Calculated properties

A W–Ba defect pair (W_{Hf}–Ba_{Hf}) in monoclinic HfO₂ (P2₁/c) (charge +1, spin 1/2, about C1 symmetry, nucleus: Hf with 7 O at 1.97 to 2.62 Å, 2.25 Å from the atom with the most spin) was studied in PBEsol on HSE06 geometries (remark: a lower, rearranged state exists; the isotropic part lacks core polarization), where its ¹⁷⁷Hf Fermi contact hyperfine interaction equals -17.7 MHz and its ¹⁷⁷Hf anisotropic hyperfine parameter b (A∥ = a + 2b) equals 0.34 MHz.